We ran SevenNet-l3i5+D3(BJ) (machine-learned potential) on a nanosheet of indium monosulfide and found that its formation enthalpy is -0.56 eV per atom.
We ran rSCAN on B27 titanium monosilicide and found that its density of electronic states g(E) within roughly 0.4 eV on either side of the Fermi level is 0.368 states/eV per atom.